fluorinated anatase TiO<sub>2</sub> (101) surface bearing 5.2 terminal F/nm² and 5.2 bridging F/nm², after 2.6 O/nm² were each substituted by 2 F, removal of one surface atom as TiF4(g), 1.16 nm² cell by r2SCAN+rVV10 (remark: not checked against measurements; a rebuilt layer, which a real surface needn't reach; an upper bound) -> minimum removal energy over the sites sampled, any ligands coming from the surface 1.58 eV
θ-Al2O3 (space group C2/m), Fe migration by the interstitial mechanism, path: the lowest for long-range travel along one line, charge +1 by HSE06 hybrid DFT (remark: the supercell may bias an open shell's anisotropy; not checked against measurements) -> biaxial strain sensitivity of the activation energy for migration, (001) plane, tension positive 7 meV/%, strain derivative of the migration barrier for uniaxial stress along [100] (tensile strain positive) -8 meV/%
TaN (space group P-62m, #189), (10-11) surface, ε-phase structure, 17.1 Å slab, relaxed in the 1×1 cell, cut between atomic planes 0.53 Å apart, with N outermost on both sides, for the Ta atom 0.88 Å below the outermost atom by r2SCAN meta-GGA (remark: r2SCAN probably overstates the clean faces' magnetism) -> atomic displacement along the outward surface normal from the bulk-truncated position -0.04 Å, lateral displacement relative to the bulk-terminated position 0.10 Å, Bader charge 1.50 e, minimum Ta-N distance 1.989 Å
NiSi<sub>2</sub> (space group Fm-3m, #225), hydrogen trapped by the nickel vacancy, H next to 2 Si by RPBE on rescaled r2SCAN geometries (remark: not checked against measurements) -> binding energy of interstitial hydrogen to the vacancy excluding ZPE (positive for attraction) 0.68 eV, H–vacancy binding energy (relative to interstitial H, positive for attraction, with r2SCAN ZPE correction) 0.65 eV
amorphous In-Ga-O with In:Ga = 3:1, In atom (bonded to 5 O; 3.47 Å from the defect) at an O vacancy (charge 0; the missing O was bonded to 4 In; nearest metals In at 1.7 Å, In at 2.3 Å, In at 2.6 Å, In at 2.7 Å and Ga at 2.9 Å) by HSE06 on r2SCAN geometries (remark: such values missed their lab check, which had only other elements; a learned potential made the glass; it may ionize in a larger cell) -> ¹¹⁵In quadrupolar coupling constant C_Q -166 MHz
vapor-phase protolysis ZnCl<sub>2</sub> + (CH<sub>3</sub>)<sub>3</sub>CNH<sub>2</sub> -> Zn((CH<sub>3</sub>)<sub>3</sub>CNH)Cl + HCl by PBE0-D3(BJ)//ωB97X-D3(BJ) -> heat of reaction ΔH at 298 K 102.4 kJ/mol
amorphous In-Ga-O with In:Ga = 1:5, O atom (bonded to 1 In and 2 Ga; 2.44 Å from the defect) at an O vacancy with one H 3.0 Å away (charge -1; as H on metal; the missing O was bonded to 3 Ga; the metals nearest to the vacant site are Ga at 1.4 Å, Ga at 1.7 Å, Ga at 2.2 Å, Ga at 3.5 Å and Ga at 3.5 Å) by r2SCAN meta-GGA (remark: not checked against measurements; a learned potential made the glass; metals trap two of the electrons, and in HSE06 such forms are almost never as stable as charge +1; includes a lasting rearrangement of the glass; without the cell's charged background, about 0.2 eV higher per unit of positive charge; with the core hole its sign may differ) -> O 1s binding energy shift without final-state effects, relative to the O average in the defect-free film 0.01 eV, O 1s binding energy shift in the initial-state approximation, relative to the same atom without the defect -0.01 eV
RhAl (space group Pm-3m), In migration by the vacancy mechanism, on Al's site, paired with a vacancy of Al by r2SCAN meta-GGA -> Q<sub>B</sub>(In, TS) from Bader charge analysis 0.79 e, local magnetic moment on In in the transition state 0 μB, saddle-point relaxation volume 8.2 Å³, minimum In-Rh distance at the transition state 2.43 Å
reaction Ti(N(CH3)2)3Cp(g) + 4 SiH3Cl(g) → TiSi2(s) + CpH(g) + 3 CH3NCH2(g) + 2 SiCl2(g) + 7 H2(g) by RPBE//rev-vdW-DF2 (remark: this method missed its lab check, putting depositions too far uphill) -> ΔE<sub>elec</sub> of reaction 5.63 eV, Gibbs free energy change at 200 °C for gaseous reactants and products each at 1 bar -0.22 eV, Gibbs free energy change at 300 °C for gaseous reactants and products each at 1 bar -1.28 eV, Gibbs free energy change at 400 °C for gaseous reactants and products each at 1 bar -2.34 eV
amorphous Ga-Zn-O with Ga:Zn = 2:1, 12 O atoms (those within 4 Å of the defect) at an O vacancy (charge +2; the missing O was bonded to 2 Ga and 1 Zn; nearest metals Ga at 1.9 Å, Ga at 2.1 Å, Zn at 2.5 Å, Ga at 3.4 Å and Ga at 3.5 Å) by r2SCAN meta-GGA (remark: not checked against measurements; a learned potential made the glass; without the cell's charged background, about 0.2 eV higher per unit of positive charge) -> site-averaged initial-state O 1s CLBE shift relative to the same sites without the defect 0.42 eV
monoclinic HfO2 (space group P21/c), Si on Hf's site next to Y on Hf's site, charge 0, spin 1/2, about C1 symmetry by r2SCAN on HSE06 geometries (remark: a lower, rearranged state exists) -> total net spin on hafnium atoms -0.02 electrons, total net spin on oxygen atoms 1.02 electrons, total net spin on silicon atoms -0.01 electrons, total net spin on yttrium atoms 0.00 electrons
exchange reaction SiHCl<sub>2</sub>CH<sub>2</sub>CH<sub>3</sub>(g) + Zn(C<sub>2</sub>H<sub>5</sub>)<sub>2</sub>(g) → SiHCl(CH<sub>2</sub>CH<sub>3</sub>)<sub>2</sub>(g) + Zn(C<sub>2</sub>H<sub>5</sub>)Cl(g) by CCSD(T)//ωB97X-D3(BJ) (remark: not checked against measurements) -> heat of reaction ΔH at 298 K -71.2 kJ/mol
MoS<sub>2</sub> monolayer with S partially exchanged for Cl (1.4 × 10¹⁴ cm⁻²), recoil ejection of Mo from the surface, kick along the outward normal to the Mo atom, which has 5 Mo-S and 1 Mo-Cl bonds to the surface and lies 1.77 Å below the highest atom, 1.40 nm² cell at 0 K by r2SCAN molecular dynamics (remark: not checked against measurements) -> estimated residual outward kinetic energy of MoCl after escape, for a recoil energy of 15.7 eV 0.79 eV
non-crystalline GeS<sub>2</sub>, one CO2 molecule by r2SCAN+rVV10 (remark: not checked against measurements; a learned potential made the glass; in some cells a structure isn't fully relaxed, or the barrier is only a lower bound for its path) -> migration barrier from the lowest-energy site to the highest saddle point on the most favorable path through the glass, median across 5 simulation cells 0.72 eV, ZPVE-corrected diffusion energy barrier (top of the easiest percolation path through the glass, lowest-energy site taken as zero, median over 5 cells) 0.73 eV
gaseous Nb(NtBu)H3, name: (tert-butylimido)trihydridoniobium by binary-encounter-Bethe (BEB) theory on G0W0 levels//ωB97X-D3(BJ) (remark: not checked against measurements) -> total electron-impact ionization cross section Q<sub>ion</sub>(100 eV) 19.7 Å², total electron-impact ionization cross section Q<sub>ion</sub>(200 eV) 15.4 Å², total electron-impact ionization cross section Q<sub>ion</sub>(500 eV) 8.98 Å², total electron-impact ionization cross section Q<sub>ion</sub>(1000 eV) 5.42 Å²
amorphous Ga-Zn oxide (Ga:Zn = 1:1), O atom (bonded to 1 Ga and 3 Zn; 3.05 Å from the defect) at an O vacancy (charge 0; the missing O was bonded to 3 Ga; nearest metals Ga at 1.6 Å, Ga at 1.7 Å, Ga at 2.4 Å, Zn at 3.0 Å and Zn at 3.4 Å) by r2SCAN meta-GGA (remark: not checked against measurements; a learned potential made the glass; with the core hole its sign may differ) -> O 1s binding energy shift without final-state effects, relative to the O average in the defect-free film 0.26 eV, O 1s binding energy shift in the initial-state approximation, relative to the same atom without the defect -0.20 eV
aqueous cleavage of the Si-O bond of Si(OSiH3)2(O⁻)-OSiH3 (a cluster model of SiO2 in an alkali) by F⁻, 3 further explicit waters, etchant at 1 mol/L, associative path by ωB97M-V/C-PCM//B3LYP-D4 (remark: this method missed its lab check; the change with temperature is unreliable; a structure keeps a stray imaginary mode; continuum solvation is poor at so high a charge) -> log10 of the Eyring rate constant per bond (s⁻¹) at 80 °C and 1 M etchant 1.1
h-BN monolayer, free-standing, with a 21.8° tilt grain boundary of 5- and 7-membered rings with like-atom N-N bonds, and one Sc atom by HSE06+rVV10 on r2SCAN+rVV10 geometries (remark: the same calculation in r2SCAN+rVV10 missed its lab check; the highest hop lies on one face, not in the crossing) -> energy of the transition state for crossing the sheet, with the free atom as zero 0.12 eV, energy at the through-sheet saddle point with respect to an adatom on the defect-free sheet 0.41 eV
β-Ga2O3 (space group C2/m), Be on Ga's site next to C on O's site, charge 0, spin 1/2, on the Ga site with 4 O at a mean 1.84 Å and the O site with 3 Ga at a mean 1.87 Å, about C1 symmetry, nucleus: C with 1 O at 1.47 Å and 2 Ga at 1.96 to 1.99 Å, part of the defect and with the most spin by HSE06 hybrid DFT (remark: this charge is never the stable one) -> ¹³C isotropic hyperfine parameter a<sub>iso</sub> 114 MHz, axial component b of the carbon-13 hyperfine tensor (A∥ = a + 2b) 70.7 MHz, local spin population from Voronoi analysis 0.721 electrons, PAW-sphere s spin population of the atom 0.029 electrons, local p-channel spin population (PAW-sphere projection) 0.381 electrons
rearranged form of fluorinated wurtzite ZnO(10-10), with F, recoil ejection of Zn from the surface, kick along the outward normal to the Zn atom, which has 4 Zn-F and 1 Zn-O bonds to the surface and lies 1.34 Å below the highest atom, 1.34 nm² cell at 0 K, one trajectory after a recoil of 4.854 eV by r2SCAN molecular dynamics (remark: may be off, as the trajectory didn't conserve energy well) -> angle between the ZnF<sub>2</sub> velocity and the surface normal at the moment of escape 23 degrees, in-plane centre-of-mass kinetic energy of the ZnF<sub>2</sub> group as it comes free 0.05 eV, rovibrational kinetic energy of ZnF<sub>2</sub> as it clears the surface 0.43 eV, lattice kinetic energy as the departing ZnF<sub>2</sub> clears the slab 0.61 eV, maximum displacement magnitude among slab atoms when the ZnF<sub>2</sub> has just cleared the surface 0.79 Å
amorphous SiO<sub>2</sub> bearing OH, reconstructed and then loaded with 1.4 HCl per square nanometre, recoil ejection of SiCl(OH) from the surface, kick along the outward normal to the group SiCl(OH) as a whole, which has 2 Si-O bonds to the surface and whose Si lies 2.65 Å below the highest atom, 1.45 nm² cell at 0 K by r2SCAN meta-GGA (remark: a learned potential made the glass) -> mean d_Si-O to the surface prior to the kick 1.62 Å, Si–O distance inside the group before the recoil kick 1.61 Å, Si–Cl distance inside the group before the recoil kick 2.03 Å, O–H distance inside the group before the recoil kick 0.99 Å, net Bader (AIM) charge on the group in the pre-recoil state 1.60 e, pre-recoil Bader charge Q<sub>B</sub> of the Si that receives the kick 3.16 e
CH<sub>3</sub>CH<sub>2</sub>CH<sub>2</sub>C* → CH<sub>3</sub>CH<sub>2</sub>CHC* + H* on Ir(100) by rev-vdW-DF2 -> C-H bond length in the transition state (breaking bond) 1.51 Å, abs(ν<sub>imag</sub>) at the TS, rigid slab 705 1/cm, net charge on the adsorbate at the saddle point (Bader partitioning) -0.27 e, ΔZPE‡ (forward) -0.13 eV
GaAs, Ag at the Ga position (Ag<sub>Ga</sub>), in its lowest form at each charge by r2SCAN meta-GGA -> principal value of the isotropic elastic dipole tensor, P, for q = -2 and E<sub>F</sub> = E<sub>VBM</sub> (positive = expansive) 3.2 eV
isolated Au adatom on Ti(0001) under 1.5% biaxial compressive strain by transition-state theory on PBEsol (remark: not checked against measurements; the program warned about an electronic state) -> single-path hopping rate in the most favourable direction at 25 °C 3.3e+10 s⁻¹, single-path hopping rate in the most favourable direction at 100 °C 7.1e+10 s⁻¹